Computed values

Crystal; Symmetry; Method; Remark; Result
Au2Ga2SiO4; P3; DFT-r2SCAN; -; net moment 0.00 μB per atom
Zr3Ta3Si2B(10-10) surface; P-62m; DFT-r2SCAN; -; surface energy 2.38 J/m²
SrIn2Ge6As2; P-3m1; DFT-r2SCAN; -; "energy above competing phases 31 meV/atom; states at Fermi level 0.01 per eV per atom"
Ba2CoFe2O7; P-421m; r²SCAN+U; -; "gain of the lowest order found, collinear or not, over the try's own 1.7 meV per magnetic atom; gain of a non-collinear order with the crystal held 1.7 meV per magnetic atom; angle between the nearest spins that lie on no one line 149 °; gain of a non-collinear order over the lowest collinear one 1.7 meV per magnetic atom; gain of a non-coplanar order over the lowest flat or collinear one 1.7 meV per magnetic atom; lead of the lowest order, collinear or not, over parallel spins 275 meV per magnetic atom"
YBiIrO5; P-1; HSE06+D3; -; energy of formation -1.84 eV per atom
Zr3O(0001) surface; R-3; DFT-r2SCAN; -; work function 3.74 eV
Mn3Co2Ga; Cmmm; DFT-r2SCAN; the magnetic order is undecided; "largest atomic moment 3.32 μB; magnetisation 1.99 T; size of the spin polarisation at Fermi level 6 %"
ScZrFe3Ge(20-23) surface; P63mc; DFT-r2SCAN; -; surface energy 2.07 J/m²